Computed values

PbMgCr2O8 [P-3m1]; r2SCAN; calculated VBM–CBM gap 2.57 eV
SrPbBi2TiNb2O12 [I4mm, no. 107]; HSE06; calculated VBM–CBM gap 2.38 eV